Simulation summary

r2SCAN meta-GGA gives the (11-20) surface of BaPd2Ge in R-3m (13.1 Å film) a work function Φ of 3.04 eV. HISS+SOC gives the (11-20) surface plane of ZnBeMgTe3 in P3m1 (6.4 Å slab) a calculated electronic band gap of 2.59 eV. r2SCAN meta-GGA gives Nb4BSi in P4/mcc a unit cell dimension a of 5.987 Å, a lattice parameter c of 5.018 Å, a crystallographic density Dx of 7.579 g/cm^3, a nearest-neighbor distance averaged over all atoms of 2.461 Å and a shortest interatomic distance of 2.452 Å. DFT (PBEsol) gives Rh_Pt in pyrite PtN2 (1/16 substitution) (remark: doubtful) a ΔE_sub of -0.02 eV. vdW-DF-C09 gives Co5FeMn6 in Immm a DOS near EF (about ±0.4 eV) of 0.983 states/eV per atom, a spin polarization ratio near the Fermi energy of 69.52 % and a largest local spin magnetic moment μ_spin of 2.600 Bohr magnetons. LAK predicts that the (100) surface plane of In3PAs2 in Imm2 (8.5 Å slab) (remark: doubtful: it includes the strain energy of another functional's geometry) has a surface energy γ of 0.61 J/m^2. DFT (PBEsol) gives Mg_W in AlWO4 in C2/m (25% Mg doping) (remark: doubtful) a total spin magnetic moment of the cell of 0.491 Bohr magnetons and a largest local spin magnetic moment μ_spin of 0.104 Bohr magnetons. HSE12 gives the (010) surface plane of Pt2Y7Se2 in Imm2 (7.5 Å slab) (remark: doubtful: it includes the strain energy of another functional's geometry) a surface energy γ of 1.51 J/m^2. r2SCAN meta-GGA predicts that Ta substituting for Nb in CsNbCl6 in R-3m (1 in 4) has a unit cell dimension a of 6.924 Å, a lattice parameter c of 18.88 Å, an avg. dopant–NN distance (6 neighbors) of 2.359 Å and a volumetric strain based on volume per atom of 0.096 %. r2SCAN+D3(BJ) gives Ge_Sn (site 5 of 5) in Sn5S9Se in P3m1 (1/15 substitution) a ΔE_sub of 0.97 eV. DFT (PBEsol) gives the (11-20) surface of ScVB4 in P6/mmm (7.6 Å film) a calculated electronic band gap of 0.00 eV. r2SCAN meta-GGA gives Pb4Cs4I9Br3 in Pm an electron effective mass of 0.72 m0.